Simulation summary

a superlattice built from repeated rutile TiO₂/GeO₂ (100) bilayers (2 and 2 cation planes in turn, stress-free, space group Pmn21, the ideal rutile cell's axes) was studied in DFT-PBEsol (remark: the same calculation in r2SCAN+rVV10 missed its lab check; undoped rutile TiO2 comes out much too soft), where its a-axis soft-mode frequency equals 255 cm-1, its soft phonon frequency for polarization along b equals 222 cm-1, its soft-mode frequency along the c axis equals 95 cm-1, its soft-mode dielectric strength normalised to the sum over all polar phonons (E ∥ a) equals 0.72, its relative contribution of the soft mode to the lattice dielectric constant along b equals 0.55 and its Δε_soft/ε_ion along c equals 0.73. Within DFT-PBEsol, perovskite CaHfO3 ((001) film at -1% biaxial strain, space group P21/m, pseudocubic axes a ≤ b) (remark: the same calculation in r2SCAN+rVV10 missed its lab check; r2SCAN+rVV10 missed a lab check of how strain shifts anatase's soft mode) is found to have an a-axis soft-mode frequency of 187 cm-1, a soft phonon frequency for polarization along b of 88 cm-1, a soft-mode frequency along the c axis of 111 cm-1, a soft-mode dielectric strength normalised to the sum over all polar phonons (E ∥ a) of 0.23, a relative contribution of the soft mode to the lattice dielectric constant along b of 0.18 and a Δε_soft/ε_ion along c of 0.10. anatase-structured TiO₂ ((001) film strained 50% of the way to the lattice of SrRuO3, space group I41/amd, the ideal anatase cell's axes a ≤ b) was studied in r2SCAN+rVV10 (remark: this method missed its lab check; r2SCAN+rVV10 missed a lab check of how strain shifts anatase's soft mode), where its a-axis soft-mode frequency equals 187 cm-1, its soft phonon frequency for polarization along b equals 187 cm-1, its soft-mode frequency along the c axis equals 356 cm-1, its soft-mode dielectric strength normalised to the sum over all polar phonons (E ∥ a) equals 0.94, its relative contribution of the soft mode to the lattice dielectric constant along b equals 0.94 and its Δε_soft/ε_ion along c equals 1. Ga-doped rutile TiO₂ with 2 Ga replacing Ti and 1 O vacancy per 8 formula units (lowest-energy arrangement considered, (101) film with in-plane lattice parameters fixed to those of IrO₂, SG P1, axes as in ideal rutile) was studied in r2SCAN+rVV10 (remark: this method missed its lab check; for one orientation of the dopants; r2SCAN+rVV10 missed a lab check of how strain shifts anatase's soft mode; undoped rutile TiO2 comes out much too soft), where its a-axis soft-mode frequency equals 68 cm-1, its soft phonon frequency for polarization along b equals 68 cm-1, its soft-mode frequency along the c axis equals 143 cm-1, its soft-mode dielectric strength normalised to the sum over all polar phonons (E ∥ a) equals 0.15, its relative contribution of the soft mode to the lattice dielectric constant along b equals 0.12 and its Δε_soft/ε_ion along c equals 0.19.